At the PBEsol level, ZnPtO3 (R3c) shows a volume of 10.5 Å³/atom.
According to r2SCAN, Ta4NbW (C2/m) has a volume of 17.6 Å³/atom.
At the GFN1-xTB (tight binding) level, spinel ZnGa2O4 (Fd-3m) (-0.5% uniaxial strain along [111]) shows a volume of 11.7 Å³/atom.
According to r2SCAN, Cd2Zn2S3Se (Cmm2) (+2.4% uniaxial strain along [010]) has a volume of 23.3 Å³/atom.
At the SevenNet-l3i5 (machine-learned potential) level, Ti5MoAl2C4 (P3m1) shows a volume of 12.8 Å³/atom.
According to HSE06, Ga4B2As3Sb3 (P3m1) (+0.5% biaxial strain in the (0001) plane) has a volume of 22.8 Å³/atom.
At the r2SCAN level, ordered Sn0.2Ge0.4Si0.4 (Imm2) shows a volume of 23.9 Å³/atom.
According to r²SCAN+SOC, LaPd3Au2 (P6/mmm) has a volume of 19.4 Å³/atom.